Simulation summary

With HSE06, we obtain for H_i in the interface region of Al$_{2}$O$_{3}$ on In-terminated InP(001) (0.7 Å into the amorphous Al2O3 from interface 2, the lower cation-terminated (001) face of InP against Al2O3, bonded to 1 O at charge +1, bonded to 1 In at charge -1) (remark: one site in one model; includes a wider rearrangement of the stack; the H stays a proton, with its electrons on the stack's own atoms; its depth differs with its charge; this method missed its lab check) a disproportionation energy U_eff for 2 D^q → D^(q+1) + D^(q−1), q = 0 of -1.46 eV. Calculations on an In atom (bonded to 5 O at 2.06 to 2.23 Å) in amorphous In-Ga-Zn-O (In:Ga:Zn = 4:1:1) (pristine structure from quench run 7) with r2SCAN with semicore states (remark: such values missed their lab check, which had only other elements; a learned potential made the glass) yield a ¹¹⁵In NQCC (C_Q) of 213 MHz. With harmonic transition-state theory on rev-vdW-DF2, we obtain for Ta(CH$_{3}$O)$_{5}$(NH$_{2}$)_ad + H_ad → Ta(CH$_{3}$O)$_{4}$(NH$_{2}$)_ad + CH$_{3}$OH_ad on TaN(10$\bar{1}$1) (ε phase, N-terminated) (remark: this method missed its lab check on barriers; a bond is so stretched that an adsorbate may be little more than its pieces) a common logarithm of the rate constant of the back reaction in s⁻¹ per site, at 300 °C and unit coverages of -5.7. Calculations on the band of the bend of OH bonded to Hf (mixed with the bend of OH bonded to Hf and Si; Hf-O stretch of OH bonded to Hf; the lower in wavenumber of 2 such; one mode per cell) at the reacting site after the step Hf-O-H* + SiMe3(NMe2) → Hf-O-SiMe3* + HNMe2 (earlier: HfCl4 binds at O-H and loses Cl as HCl, then H2O replaces the grafted group's Cl with OH, releasing HCl (three times)) on OH-terminated α-cristobalite SiO$_{2}$(101) with 4.9 single Si-OH groups per nm² (1.6 nm² surface cell) with GGA-PBEsol (remark: not checked against measurements; another conformer than in r2SCAN+rVV10; a dipole slope is far from the other methods'; the product may have lower forms; less sure, as it couples to atoms that were held; rough, from few k-points) yield an IR intensity per cell summed over both in-plane directions of 110 km/mol. Calculations on C on O's site in MgO in Fm-3m (net spin 1 μB at charge +3 and 2 μB at charge +2, in a metastable form at charge +2) with DD-r2SCAN + one-dimensional multiphonon theory with HSE06 coupling (remark: it has rearranged away from the named sites; one charge is never the lowest (negative U); from an extrapolated curve; such values missed their lab check badly, and real capture can be far faster) yield a direct non-radiative multiphonon capture cross-section for electrons at 300 K, defect initially in charge state +3 of 3.2e-18 cm². Calculations on $\mathrm{Rh_{i}}$ in 4H-silicon carbide (4H polytype, charge +1, spin 1, about C3v symmetry, nucleus: Rh with 6 Si at 2.17 to 2.58 Å and 6 C at 2.18 to 2.33 Å, part of the defect and with the most spin) with HSE06 (remark: transition-metal guests' couplings missed their lab check; the ground state is unsure; the orbital term is left out, and may be large) yield an isotropic hyperfine constant a$_{iso}$ of rhodium-103 of 47.4 MHz and an anisotropic ¹⁰³Rh hyperfine constant b (A∥ = a + 2b) of 0.47 MHz. Calculations on the reaction ZrF4* + SiI3* → ZrF3* + SiFI3* on Si-terminated ZrSi2(021) (axes c < a < b) with optB88-vdW//rev-vdW-DF2 (remark: this method puts whole depositions too far uphill) yield a reaction energy with each species adsorbed separately of 0.85 eV. Calculations on an In atom (neighbours O at 2.04, 2.13, 2.13, 2.17 and 2.17 Å; nearest metal Zn at 3.01 Å; 4.26 Å from the defect) at an O vacancy with one H 2.6 Å away (charge 0; as H on metal; the missing O was bonded to 1 Ga and 3 Zn; the metals nearest to the vacant site are Ga at 2.0 Å, Zn at 2.3 Å, Zn at 2.6 Å, Zn at 2.8 Å and Zn at 3.3 Å) in low-density a-InGaZnO$_{4}$ (ρ = 5.53 g/cm³) with r²SCAN (remark: not checked against measurements; a learned potential made the glass; the structure isn't a minimum in HSE06; it may ionize in a larger cell; this method's Ga and In couplings were 30 to 70% too small in two measured radicals; the isotropic part lacks core polarization; this form is never the stable one in HSE06) yield an isotropic hyperfine parameter a for In-115 of 278 MHz, a principal ¹¹⁵In hyperfine coupling constant of least magnitude of 275 MHz, an intermediate-magnitude principal value of the ¹¹⁵In hyperfine tensor of 276 MHz and a principal hyperfine parameter A$_{ii}$ of ¹¹⁵In (largest in magnitude) of 283 MHz.